Task: estimate the the study of adsorption in BEEF-vdW (on RPBE's structures) result for the Sr2NiSi(1 0 0) surface (No. 63) (slab: large).
Answer: Bayesian error estimate σ for the adsorption energy of oxygen (BEEF-vdW) 0.43 eV

Task: estimate the the study of adsorption in BEEF-vdW (on RPBE's structures) result for the YTl2(1 3 1) surface (No. 65) (slab: large).
Answer: Bayesian error estimate σ for the adsorption energy of oxygen (BEEF-vdW) 0.57 eV

Task: estimate the the study of adsorption in BEEF-vdW (on RPBE's structures) result for the Pt3Ge(1 0 1) surface (No. 140).
Answer: Bayesian error estimate σ for the adsorption energy of oxygen (BEEF-vdW) 0.18 eV, σ(E_ads) of CO from the BEEF-vdW ensemble 0.18 eV and BEEF-vdW error estimate for the adsorption energy of O relative to that of CO 0.27 eV

Task: estimate the the study of adsorption in BEEF-vdW (on RPBE's structures) result for the (0001) face of xifengite (Fe5Si3).
Answer: Bayesian error estimate σ for the adsorption energy of oxygen (BEEF-vdW) 0.23 eV

Q: What does the study of adsorption in BEEF-vdW (on RPBE's structures) give for the (011) surface of CaAg2 (Imma)?
A: The Bayesian error estimate σ for the adsorption energy of oxygen (BEEF-vdW) is 0.39 eV, the σ(E_ads) of OOH from the BEEF-vdW ensemble is 0.40 eV and the BEEF-vdW error estimate for the adsorption energy of O relative to that of OOH is 0.25 eV.

Task: estimate the the study of adsorption in BEEF-vdW (on RPBE's structures) result for the Fe2Co3Ge(0 0 1) surface (No. 71) (slab: large).
Answer: Bayesian error estimate σ for the adsorption energy of oxygen (BEEF-vdW) 0.20 eV

Q: What does the study of adsorption in BEEF-vdW (on RPBE's structures) give for the Rh2Ge(2 1 0) surface (No. 62) (slab: large)?
A: The Bayesian error estimate σ for the adsorption energy of oxygen (BEEF-vdW) is 0.24 eV, the σ(E_ads) of OH from the BEEF-vdW ensemble is 0.27 eV and the BEEF-vdW error estimate for the adsorption energy of O relative to that of OH is 0.14 eV.

Q: What does the study of adsorption in BEEF-vdW (on RPBE's structures) give for the (0001) surface of La2NF (R-3m)?
A: The Bayesian error estimate σ for the adsorption energy of oxygen (BEEF-vdW) is 0.40 eV.

Q: What does the study of adsorption in BEEF-vdW (on RPBE's structures) give for the (100) surface of Dy2Pt9Ge3 (C2/c)?
A: The Bayesian error estimate σ for the adsorption energy of oxygen (BEEF-vdW) is 0.24 eV, the σ(E_ads) of CO from the BEEF-vdW ensemble is 0.15 eV and the BEEF-vdW error estimate for the adsorption energy of O relative to that of CO is 0.33 eV.

Q: What does the study of adsorption in BEEF-vdW (on RPBE's structures) give for the Sc4Sb3Te(0 1 0) surface (No. 65)?
A: The Bayesian error estimate σ for the adsorption energy of oxygen (BEEF-vdW) is 0.41 eV.

Q: What does the study of adsorption in BEEF-vdW (on RPBE's structures) give for the (111) surface of Co20Al3B6 (Fm-3m)?
A: The Bayesian error estimate σ for the adsorption energy of oxygen (BEEF-vdW) is 0.27 eV.

Q: What does the study of adsorption in BEEF-vdW (on RPBE's structures) give for the L12 TaAl3(1 1 1) surface (slab: large)?
A: The Bayesian error estimate σ for the adsorption energy of oxygen (BEEF-vdW) is 0.34 eV.

Q: What does the study of adsorption in BEEF-vdW (on RPBE's structures) give for the Cu2Zn(0001) surface (No. 164)?
A: The Bayesian error estimate σ for the adsorption energy of oxygen (BEEF-vdW) is 0.28 eV, the σ(E_ads) of OOH from the BEEF-vdW ensemble is 0.35 eV and the BEEF-vdW error estimate for the adsorption energy of O relative to that of OOH is 0.21 eV.

Task: estimate the the study of adsorption in BEEF-vdW (on RPBE's structures) result for the MnFeGa2(1 1 1) surface (No. 123).
Answer: Bayesian error estimate σ for the adsorption energy of oxygen (BEEF-vdW) 0.30 eV, Bayesian error estimate σ for the adsorption energy of nitrogen (BEEF-vdW) 0.32 eV and spread of the difference between the N* and O* binding energies across the BEEF-vdW ensemble 0.18 eV

Q: What does the study of adsorption in BEEF-vdW (on RPBE's structures) give for the Pd3Te2(1 1 0) surface (No. 63)?
A: The Bayesian error estimate σ for the adsorption energy of oxygen (BEEF-vdW) is 0.50 eV, the σ(E_ads) of CO from the BEEF-vdW ensemble is 0.16 eV and the BEEF-vdW error estimate for the adsorption energy of O relative to that of CO is 0.39 eV.

Task: estimate the the study of adsorption in BEEF-vdW (on RPBE's structures) result for the ScRhSb(1 0 0) surface (No. 216).
Answer: Bayesian error estimate σ for the adsorption energy of oxygen (BEEF-vdW) 0.19 eV

Q: What does the study of adsorption in BEEF-vdW (on RPBE's structures) give for the NbMo(0 1 0) surface (No. 65)?
A: The Bayesian error estimate σ for the adsorption energy of oxygen (BEEF-vdW) is 0.19 eV, the Bayesian error estimate σ for the adsorption energy of nitrogen (BEEF-vdW) is 0.19 eV and the spread of the difference between the N* and O* binding energies across the BEEF-vdW ensemble is 0.22 eV.

Task: estimate the the study of adsorption in BEEF-vdW (on RPBE's structures) result for the (21-31) surface of ZrTe (P-6m2).
Answer: Bayesian error estimate σ for the adsorption energy of oxygen (BEEF-vdW) 0.41 eV

Task: estimate the the study of adsorption in BEEF-vdW (on RPBE's structures) result for the Rb2Cd5As4(1 0 0) surface (No. 63) (slab: large).
Answer: Bayesian error estimate σ for the adsorption energy of oxygen (BEEF-vdW) 0.43 eV

Q: What does the study of adsorption in BEEF-vdW (on RPBE's structures) give for the TaPt3(1 0 0) surface (No. 11)?
A: The Bayesian error estimate σ for the adsorption energy of oxygen (BEEF-vdW) is 0.22 eV.

Task: estimate the the study of adsorption in BEEF-vdW (on RPBE's structures) result for the (101) surface of gamma-ZrH (P42/mmc).
Answer: Bayesian error estimate σ for the adsorption energy of oxygen (BEEF-vdW) 0.30 eV

Task: estimate the the study of adsorption in BEEF-vdW (on RPBE's structures) result for the C14 PrOs2(0001) surface.
Answer: Bayesian error estimate σ for the adsorption energy of oxygen (BEEF-vdW) 0.28 eV, Bayesian error estimate σ for the adsorption energy of nitrogen (BEEF-vdW) 0.22 eV and spread of the difference between the N* and O* binding energies across the BEEF-vdW ensemble 0.11 eV

Q: What does the study of adsorption in BEEF-vdW (on RPBE's structures) give for the 1T-TiTe2(0001) surface (No. 164)?
A: The Bayesian error estimate σ for the adsorption energy of oxygen (BEEF-vdW) is 0.47 eV, the σ(E_ads) of OOH from the BEEF-vdW ensemble is 0.28 eV and the BEEF-vdW error estimate for the adsorption energy of O relative to that of OOH is 0.41 eV.

Task: estimate the the study of adsorption in BEEF-vdW (on RPBE's structures) result for the ScAl2B6(0001) surface (No. 191) (slab: large).
Answer: Bayesian error estimate σ for the adsorption energy of oxygen (BEEF-vdW) 0.37 eV